Formula, Symmetry, Theory, ΔEf [eV/atom]
Zr4Si2CN, P-3m1, PET-MAD-S 1.6 (machine-learned potential), -1.1